| Compound | Symmetry | Case | Functional | Remark | Result |
|---|---|---|---|---|---|
| hexagonal Zr2S (zirconium sulfide) | P63/mmc | +1.5% [0001] uniaxial strain, lateral dimensions fixed | GFN1-xTB (tight binding) | - | average DOS within approximately ±0.2 eV of the Fermi level 4.204 states/eV per atom; strain energy 3.280 meV per atom; axial stress under uniaxial loading (tensile positive) 1.732 GPa |
| W2SiGe | P2/m | on the lattice of Ti2SiGe | optB88-vdW | - | average DOS within approximately ±0.2 eV of the Fermi level 0.819 states/eV per atom; average Fermi velocity 4.481 10⁵ m/s |
| Tl2SiSe3 | P-1 | -2.4% biaxial strain in the (001) plane | Hartree-Fock | - | computed Eg^dir 7.353 eV |
| BaHBrCl | Pm | at 1 GPa | HSE06 | - | lowest optical phonon frequency at Γ (imaginary shown as negative) 47.08 cm⁻¹ |
| orthorhombic intermetallic NbAu2 | Cmcm | - | rSCAN | - | average DOS within approximately ±0.2 eV of the Fermi level 0.480 states/eV per atom |
| rhombohedral CoWF6 (cobalt tungsten fluoride) | R-3 | fixed MnWF6 cell | PBEsol | - | average nearest-neighbor distance 1.955 angstrom |
| orthorhombic intermetallic Ti3Mn | Immm | - | PET-OMat-S (machine-learned potential) | without LO-TO splitting | highest-frequency Γ mode without LO–TO splitting 272 cm⁻¹ |
| monoclinic Ge1 Se4 Sn3 | Pm | -2.25% [010] uniaxial strain, lateral dimensions fixed | HSE06 | - | computed E_gap 0.67 eV |
| WNbMoAl | P4mm | - | AM05 | doubtful | average Fermi velocity 2.770 10⁵ m/s |
| Ga4PAsSb2 | P-4m2 | - | LDA | - | ΔEf -0.20 eV per atom |
| monoclinic F1 N2 Rb2 | C2/m | - | PBEsol | - | cell volume per atom 21.1 Å^3/atom |
| NiAg2 | I4/mmm | - | PET-OMat-S (machine-learned potential) | - | cell volume per atom 15.3 Å^3/atom |
| Mg2La3Ga | Cmmm | - | r2SCAN | - | average DOS within approximately ±0.2 eV of the Fermi level 0.965 states/eV per atom; direction-averaged Drude plasma frequency 2.502 eV; orientationally averaged ρλ figure of merit 23.44 10⁻¹⁶ Ω m² |
| trigonal Hf2 Nb1 Se2 Te4 | P3m1 | uniaxial [11-20] strain of +0.5% | r²SCAN+D3(BJ)-ATM | - | cell volume per atom 27.9 Å^3/atom |
| Cs2Na3LiF6 | C2 | - | r2SCAN | - | cell volume per atom 16.3 Å^3/atom |
| CrFe4Pt | F-43m | - | r2SCAN | - | cell volume per atom 13.2 Å^3/atom |
| trigonal intermetallic Ni2AgCuIn2 | P3m1 | -3% biaxial (11-20) strain at constant perpendicular cell length | AM05 | - | computed E_gap 0.00 eV |
| monoclinic RbNa2Sc3S6 (rubidium sodium scandium sulfide) | Cm | - | HSE06 | - | mass density 2.872 g/cm³; average nearest-neighbor distance 2.675 angstrom; unit-cell parameter a 6.554 angstrom; cell parameter along the b axis 11.35 angstrom; lattice parameter c 7.457 angstrom; cell angle beta (conventional cell) 107.0 degrees |
| rhombohedral intermetallic TiW6 | R-3m | - | PBEsol | - | cell volume per atom 15.6 Å^3/atom |
| Au2CdI4 | I-42m | - | B3LYP+SOC | - | computed Eg^dir 1.865 eV |
| NbSi | Fm-3m | - | HSE06 | - | computed E_gap 0.00 eV |
| monoclinic La5LuBi2O6 (lanthanum lutetium bismuth oxide) | Cm | - | MACE-MPA-0 (machine-learned potential) | - | bulk modulus K 60 GPa |
| orthorhombic Cd6 S1 Te5 | I222 | - | PBEsol | - | mass density 6.457 g/cm³; average nearest-neighbor distance 2.718 angstrom; unit-cell parameter a 4.504 angstrom; cell parameter along the b axis 7.618 angstrom; lattice parameter c 20.16 angstrom; avg. distance from Te to its 4 NNs 2.832 angstrom |
| Ca5SeS3Te | Cm | on the lattice of Sr5SeS3Te | r2SCAN | without LO-TO splitting | highest-frequency Γ mode without LO–TO splitting 205 cm⁻¹ |
| tetragonal zirconium orthosilicate | I41/amd | +4.5% isotropic strain within the (110) plane | HSE06 | - | computed Eg^dir 6.353 eV |
| tetragonal Al2 As1 P1 | P-4m2 | at 1 GPa | LDA | - | cell volume per atom 21.1 Å^3/atom |
| monoclinic bismuth telluride bromide | P21/m | - | rVV10 | - | cell volume per atom 36.6 Å^3/atom |
| orthorhombic Y2AuGe (yttrium gold germanide) | Amm2 | fixed Y2PdGe cell | HSE06 | - | lowest optical phonon frequency at Γ (imaginary shown as negative) 86.82 cm⁻¹ |
| tetragonal CaRuNiSi2 (calcium ruthenium nickel silicide) | I-4m2 | - | MACE-MPA-0 (machine-learned potential) | - | cell volume per atom 16.3 Å^3/atom |
| cubic intermetallic ScTiRuFe | F-43m | fixed ScZrRuFe cell | r2SCAN | doubtful | magnetic moment 0.29 Bohr magnetons per atom |
| Ta5Rh | P4/mmm | -2% biaxial strain in the (001) plane | PBEsol | - | average DOS within approximately ±0.2 eV of the Fermi level 0.786 states/eV per atom; direction-averaged in-plane stress σip (positive for tension) -6.217 GPa |
| rhombohedral RbLaTl2I6 (rubidium lanthanum thallium iodide) | R3 | - | optB88-vdW | doubtful: it includes the strain energy of another functional's geometry | ΔEf -1.48 eV per atom |